Within r2SCAN meta-GGA, the (010) surface of EuMo6S8 (space group P-1) (ending in half a plane of Eu over S) is found to have an outer atoms move out from slab middle (Eu) of -1.26 Å. A random alloy of Sc2Ge0.5Si1.5O7 (space group C2/m) was studied in HSE06 hybrid DFT, where its computed band gap with spin-orbit coupling equals 6.41 eV, its computed least direct gap equals 6.59 eV and its computed gap bowing equals 0.08 eV. Within r2SCAN meta-GGA, the orthorhombic InPd₃Ba₃ (001) surface (space group Cmcm) (half a layer of BaPd termination above Ba) is found to have an outer atoms move out from slab middle (Ba) of 0.02 Å and an outer atoms move out from slab middle (Pd) of -0.60 Å. the cubic Ga₇Pd₃ (100) surface (space group Im3̄m) (half a layer of Ga termination above PdGa₄) was studied in r2SCAN meta-GGA, where its tensile surface stress averaged over directions equals 0.2 N/m. Within r2SCAN meta-GGA, the cubic La₂SrO₄ (100) surface (space group Fd3̄m) (half a layer of Sr termination above 2 O) is found to have a mean surface energy of 0.80 J/m², a filled surface states above valence top of 0.50 eV, an empty surface states below conduction bottom of 0.52 eV and a mean tensile surface stress averaged over directions of 0.1 N/m. The V_{P} defect in cubic Al₃InP₄ (space group P4̄3m) was studied in r2SCAN with HSE06 band edges, where its transition level above valence band (+3/+1) equals 0.30 eV, its transition level below conduction band (+3/+1) equals 2.11 eV, its transition level above valence band (+1/0) equals 1.63 eV, its transition level below conduction band (+1/0) equals 0.78 eV, its transition level above valence band (0/-1) equals 1.78 eV and its transition level below conduction band (0/-1) equals 0.63 eV. The P_{Ge} defect in triclinic Ge₃Si₁₃ (space group P1) (position 1a, x/a = 0, y/b = 0, z/c = 0) was studied in HSE06 hybrid DFT (remark: further charges may be stable), where its transition level above valence band (+1/0) equals 1.08 eV and its transition level below conduction band (+1/0) equals 0.03 eV. The (011) surface of SrLaBi2S6 (space group P21/c) (ending in S over S and Bi) was studied in r2SCAN+rVV10, where its outer atoms move out from slab middle (S) equals -0.10 Å. Within DD-RSH-CAM, the V_{O} defect in tetragonal Sr₄As₂O (space group I4/mmm) (remark: further charges may be stable) is found to have a transition level above valence band (+2/+1) of 0.29 eV, a transition level below conduction band (+2/+1) of 1.78 eV, a transition level above valence band (+1/0) of 1.72 eV and a transition level below conduction band (+1/0) of 0.35 eV. Nd on Zn's site in MgZn7O8 (space group Cm) (site 2a at 0.09 0 0.67, in the growth that favours it most) was studied in r2SCAN with HSE06 band edges, where its formation energy with Fermi level at valence band top (charge +1) equals -1.44 eV and its formation energy with Fermi level at valence band top (charge 0) equals 1.34 eV. Within r2SCAN meta-GGA, the cubic Bi₂Pd₃S₂ (110) surface (space group I2₁3) (Pd termination above S and, on the other side, S termination above Pd) is found to have a mean surface energy of 0.59 J/m² and a mean tensile surface stress averaged over directions of 0.7 N/m. Within r2SCAN with HSE06 band edges, the V_{O} defect in trigonal GaGeO₃ (space group P3̄1m) is found to have a unpaired electrons (charge +2) of 0.00, a unpaired electrons (charge +1) of 1 and a unpaired electrons (charge 0) of 0.00. The La_{Hf}–La_{Hf} center in monoclinic hafnium zirconate (space group Pc) (ordered mixed crystal) was studied in HSE06 hybrid DFT (remark: the host may rearrange around La_Hf–La_Hf(0); La_Hf–La_Hf can rearrange into a lower defect), where its metastable transition level above valence band (+1/0) equals 0.53 eV, its metastable transition level below conduction band (+1/0) equals 5.05 eV, its metastable transition level above valence band (0/-1) equals 1.36 eV and its metastable transition level below conduction band (0/-1) equals 4.22 eV. The F_{O}–V_{Ti} center in anatase titania (space group I4₁/amd) was studied in HSE06 hybrid DFT (remark: shallow levels aren't counted), where its lowest stable charge equals -3 e. the monoclinic GaCuSeS (111̄) surface (space group Cc) (S termination above Ga, from the bulk band edges) was studied in HSE06 hybrid DFT, where its ionization energy equals 5.9 eV. The (11-20) surface of Rb4CaBr6 (space group R-3c) (ending in 2 Rb over 2 Br, from the bulk band edges) was studied in HSE06 hybrid DFT, where its electron affinity equals 1.0 eV. Within r2SCAN with HSE06 band edges, the N_{O} defect in monoclinic strontium orthogermanate (space group P2₁/c) (4e site (0.28, 0.52, 0.06)) is found to have a zero phonon line (hole capture at charge -1) of 3.04 eV, a relaxation energy (hole capture at charge -1) of 1.17 eV, a mean phonon energy (hole capture at charge -1) of 52 meV, a lower bound on the Huang Rhys factor (hole capture at charge -1) of 22.7, a classical barrier to nonradiative capture (hole capture at charge -1) of 0.74 eV and an emission peak if radiative (hole capture at charge -1) of 1.87 eV. Within r2SCAN meta-GGA, a neutral Pd vacancy in Pd21Ge8 (space group I41/a) (site 16f at 0.05 0.34 0.73, Pd-rich) is found to have a unrelaxed formation energy of 1.22 eV and a change of net moment of 0.0 μB. The N_{O} defect in monoclinic PrLiO₂ (space group P2₁/c) (4e site (0.41, 0.24, 0.98)) was studied in HSE06 hybrid DFT (remark: 4f levels left out), where its transition level above valence band (+3/+2) equals 0.77 eV, its transition level below conduction band (+3/+2) equals 4.19 eV, its transition level above valence band (+2/0) equals 1.42 eV, its transition level below conduction band (+2/0) equals 3.54 eV, its transition level above valence band (0/-1) equals 1.87 eV and its transition level below conduction band (0/-1) equals 3.09 eV. Within r2SCAN meta-GGA, the P_{N}–Nᵢ center in hexagonal gallium(III) nitride is found to have a metastable transition level above valence band (+2/+1) of 0.80 eV. A pair of Cd_Hg and Hg_Cd antisite defects in rhombohedral Cd₄HgSe₅ (space group R3m) (charge: 0) was studied in r2SCAN+rVV10, where its energy to exchange two nearby atoms equals 0.01 eV. S vacancy in Cu2HgSnS4 (space group I-42m) (in the growth that favours it most) was studied in r2SCAN with HSE06 band edges, where its formation energy with Fermi level in mid gap equals 0.83 eV. the tetragonal HfMgN₂ (001) surface (space group I4₁/amd) (N termination above MgHf) was studied in r2SCAN meta-GGA, where its filled surface states above valence top equals 0.20 eV and its tensile surface stress averaged over directions equals 3.7 N/m. Within r2SCAN meta-GGA, a random substitutional alloy of CuGa₀.₂₃₃Rh₀.₇₆₇O₂ (space group R3̄m) is found to have a mean nearest neighbour distances (Ga–O) of 2.00 Å and a mean nearest neighbour distances (Rh–O) of 2.05 Å. Within r2SCAN meta-GGA, the tetragonal AlIn₃Sc₄ (100) surface (space group P4/mmm) (half a layer of Sc termination above In₃Al) is found to have a mean surface energy of 1.43 J/m² and a mean tensile surface stress averaged over directions of 0.5 N/m. trigonal Mg₂SrSb₂ (space group P3̄m1) was studied in r2SCAN+rVV10, where its nearest neighbours (Mg–Sb) equals 2.86 Å and its nearest neighbours (Sr–Sb) equals 3.38 Å. The Nᵢ defect in orthorhombic TaZn₂N₃ (space group Cmc2₁) was studied in r2SCAN with HSE06 band edges, where its zero phonon line (electron capture at charge +1) equals 2.11 eV, its relaxation energy (electron capture at charge +1) equals 0.58 eV, its mean phonon energy (electron capture at charge +1) equals 110 meV, its classical barrier to nonradiative capture (electron capture at charge +1) equals 1.01 eV, its emission peak if radiative (electron capture at charge +1) equals 1.53 eV and its emission width at 300 K (electron capture at charge +1) equals 0.60 eV. Within HSE06 hybrid DFT, the V_{In} defect in rhombohedral indium tribromide (space group R3̄) is found to have a transition level above valence band (+1/0) of 1.25 eV, a transition level below conduction band (+1/0) of 2.56 eV, a transition level above valence band (0/-1) of 1.74 eV, a transition level below conduction band (0/-1) of 2.07 eV, a transition level above valence band (-1/-3) of 2.38 eV and a transition level below conduction band (-1/-3) of 1.42 eV. Within HSE06 hybrid DFT, O on As's site in MgAs2 (space group I4122) is found to have a transition level above valence band (+1/0) of 0.58 eV, a transition level below conduction band (+1/0) of 0.91 eV, a transition level above valence band (0/-1) of 0.70 eV and a transition level below conduction band (0/-1) of 0.78 eV. Within r2SCAN+rVV10 with HSE06 band edges, the Seᵢ defect in cubic Hg₃MgSe₄ (space group P4̄3m) (remark: further charges may be stable) is found to have a zero phonon line (electron capture at charge +1) of 0.46 eV, a relaxation energy (electron capture at charge +1) of 0.35 eV, a mean phonon energy (electron capture at charge +1) of 20 meV, a lower bound on the Huang Rhys factor (electron capture at charge +1) of 17.7 and a classical barrier to nonradiative capture (electron capture at charge +1) of 0.01 eV. Within r2SCAN+rVV10 with HSE06 band edges, F on S's site in W3Se4S2 (space group P-6m2) (remark: The perfect crystal gains by a distortion that a defect or a carrier set off in another calculation, so it is probably unstable at 0 K, and these numbers are for the undistorted form) is found to have a unpaired electrons (charge +1) of 0.00 and a unpaired electrons (charge 0) of 1. N on S's site in RbBS3 (space group P21/c) (site 4e at 0.06 0.7 0.87) was studied in r2SCAN with HSE06 band edges, where its zero phonon line (electron capture at charge 0) equals 2.12 eV, its relaxation energy (electron capture at charge 0) equals 0.69 eV, its mean phonon energy (electron capture at charge 0) equals 67 meV, its classical barrier to nonradiative capture (electron capture at charge 0) equals 0.74 eV, its emission peak if radiative (electron capture at charge 0) equals 1.43 eV and its emission width at 300 K (electron capture at charge 0) equals 0.55 eV.